[r2SCAN meta-GGA] nickel silicide NiSi4 (P-3m1): theoretical bandgap energy = 0.00 eV